PBEsol+D3(BJ) predicts that an isolated sheet of ordered Mg0.5Zn0.5Br0.5Cl1.5 (remark: doubtful: it includes the strain energy of another functional's geometry) has an enthalpy of mixing from the two-dimensional end members MgZnBr4 and MgZnCl4 of the same structure type of -1.688 meV atom⁻¹.